Simulation summary

| compound | space group | case | functional | remark | result |
|---|---|---|---|---|---|
| monoclinic HfO2 | P21/c | In on Hf's site next to Lu on Hf's site, net spin 1 μB at charge -1 and 0 μB at charge -2, in a metastable form at charge -1 | r2SCAN | one charge is never the lowest (negative U); the pair isn't bound at some charges; depends on the cell's size; this method missed its lab check | transition level above valence band (-1/-2) 0.26 eV; transition level below conduction band (-1/-2) 4.33 eV |
| paraguanajuatite (bismuth selenide) | - | Fᵢ | DD-RSH-CAM | a lower state may be missing; spin-orbit coupling matters here, and is left out; this method missed its lab check | transition level above valence band (+1/-1) 0.28 eV; transition level below conduction band (+1/-1) 0.47 eV |
| Mg_Se point defect in suspended monolayer 2H-WSe₂ | - | - | rev-vdW-DF2 | such values missed their lab check | transition level above valence band (+1/0) 0.31 eV; transition level below conduction band (+1/0) 1.28 eV; transition level relative to the vacuum level (+1/0) -5.00 eV; transition level above valence band (0/-1) 1.33 eV; transition level below conduction band (0/-1) 0.27 eV; transition level relative to the vacuum level (0/-1) -3.98 eV |
| cubic strontium titanate | Pm3̄m | Ir_Ti | DD-RSH-CAM | spin-orbit coupling matters here, and is left out; less sure for a partly filled d or f shell; a charge may not be stable | transition level above valence band (+1/0) 2.08 eV; transition level below conduction band (+1/0) 2.19 eV; transition level above valence band (0/-1) 2.27 eV; transition level below conduction band (0/-1) 2.00 eV |
| magnesium aluminate spinel | - | Pdᵢ | DD-RSH-CAM | a lower state may be missing; less sure for a partly filled d or f shell; the host's gap may be too wide; this method missed its lab check | transition level above valence band (0/-2) 7.87 eV; transition level below conduction band (0/-2) 1.37 eV |
| interstitial O in amorphous In-Zn-O with an In/Zn atomic ratio of 2/1 | - | at the position where it settles into a peroxide moiety at charge 0, one O bridging In atoms at 2.21 and 2.37 Å, the other bridging In atoms at 2.18 and 2.18 Å | HSE06 | a learned potential made the glass; not checked against measurements, and a related check on crystals missed; one site in one model; includes a lasting rearrangement of the glass | transition level above valence band (0/-2) 1.36 eV |
| Mg atom added to borophosphosilicate glass (3 B : 2 P : 14 Si) | - | mean of per-cell minimum-energy sites | DD-PBE0 on r²SCAN geometries | not checked against measurements; the glass is a bond-switching model | transition level above valence band (+2/0) 5.47 eV |
| BN | F-43m | interstitial Pt | r²SCAN with HSE06 band edges | a lower state may be missing; the guest may have taken a host atom's site; not converged with the cell's size; spin-orbit coupling matters here, and is left out; less sure for a partly filled d or f shell; the host's gap may be too narrow | transition level above valence band (+1/0) 2.91 eV; transition level below conduction band (+1/0) 2.88 eV; transition level above valence band (0/-1) 3.83 eV; transition level below conduction band (0/-1) 1.96 eV |
| diamond cubic Si | Fd-3m | Se on Si's site next to Zn on Si's site, net spin 1 μB at charge +1 and 0 μB at charge 0 | HSE06 | - | transition level above valence band (+1/0) 0.03 eV; transition level below conduction band (+1/0) 1.11 eV |
| hafnon (hafnium silicate) | - | Y_Hf-N_O associate, most favourable atomic arrangement for each defect charge | DD-r²SCAN | the pair may not be bound; not checked against measurements | transition level above valence band (0/-1) 2.79 eV; pressure coefficient of the transition level's height above the valence band (0/-1) 1 meV/GPa; pressure coefficient of the transition level's depth below the conduction band (0/-1) 23 meV/GPa |
| gallium nitride | - | Sn_Ga-Mn_Ga associate, total spin moment of 4 μB in the +1 charge state and 5 μB in the 0 charge state | r2SCAN | this method missed its lab check | transition level above valence band (+1/0) 1.04 eV; transition level below conduction band (+1/0) 1.32 eV |
| rhombohedral LaAlO3 | R-3c | vacancy of Al, net spin 2 μB at charge +1 and 1 μB at charge 0, in a metastable form at charge 0 | r2SCAN | the same atoms are lower as another defect; this method missed its lab check | transition level above valence band (+1/0) 0.12 eV; transition level below conduction band (+1/0) 4.27 eV |
| ordered AlSb₀.₇₅As₀.₂₅ | P4̄3m | K_Al, chemically ordered alloy | G0W0 from r²SCAN + r²SCAN+rVV10 relaxation energies | spin-orbit coupling matters here, and is left out; not converged with the cell's size; not checked against measurements | transition level above valence band (-1/-2) 0.95 eV |
| Dy2O3 | Ia-3 | Ce on Dy's site, on the 8a site with 6 O neighbours at a mean 2.28 Å | G0W0 from r²SCAN + r²SCAN relaxation energies | less sure for a partly filled d or f shell; the host's gap may be too narrow; not converged with the cell's size; not checked against measurements | transition level above valence band (+1/0) 3.25 eV |
| Si on Sn's site in free-standing monolayer SnSe (puckered) | - | - | rev-vdW-DF2 | an unsure charge correction; such values missed their lab check | transition level above valence band (+2/0) 0.00 eV; transition level below conduction band (+2/0) 1.02 eV; transition level relative to the vacuum level (+2/0) -4.54 eV |
| alpha-alumina | R3̄c | substitutional vanadium impurity at the aluminum site, total spin moment of 1 μB in the +1 charge state and 2 μB in the 0 charge state | r2SCAN | this method missed its lab check | transition level above valence band (+1/0) 2.24 eV; transition level below conduction band (+1/0) 4.91 eV |